clean monoclinic HfO2(-111), reaction WF6 → WF5* + F* (dissociative adsorption), 1.31 nm² supercell by r2SCAN+rVV10 => d(W–O) at the TS (bond formed) 1.77 Å, d(F–Hf) at the TS (bond formed) 1.99 Å, TS bond length of the W–F bond that is cleaved 2.66 Å, lower-bound estimate of the transition structure's imaginary frequency 76 cm^-1